{"compound": "an O vacancy holding one H in amorphous In-Si oxide (In:Si = 5:1)", "method": "DD-PBE0", "remark": "a learned potential made the glass; not checked against measurements; leaves out levels buried in the valence band; some of its traps are shallow in r2SCAN, and may ionise in a larger cell", "standard deviation across sites of the occupied Kohn–Sham defect state energy, in the -1 charge state [eV]": 0.33}
{"compound": "V_O+H complex in a-SnZnO with Sn:Zn = 1:1", "method": "r2SCAN", "remark": "a learned potential made the glass; not checked against measurements; leaves out levels buried in the valence band; some of its traps are shallow in r2SCAN, and may ionise in a larger cell", "standard deviation across sites of the occupied Kohn–Sham defect state energy, in the -1 charge state [eV]": 0.37}
{"compound": "V_O+H complex in a-InMgO with In:Mg = 5:1", "method": "DD-PBE0", "remark": "a learned potential made the glass; not checked against measurements; only 6 of 12 sites gave a value; leaves out levels buried in the valence band; some of its traps are shallow in r2SCAN, and may ionise in a larger cell", "standard deviation across sites of the occupied Kohn–Sham defect state energy, in the -1 charge state [eV]": 0.40}
{"compound": "interstitial hydrogen in amorphous indium tantalum oxide (In:Ta = 5:1)", "method": "HSE06", "remark": "a learned potential made the glass; not checked against measurements; leaves out levels buried in the valence band; some of its traps are shallow in r2SCAN, and may ionise in a larger cell", "site standard deviation of the occupied KS defect level for hydroxyl plus two trapped electrons at charge -1 [eV]": 0.24}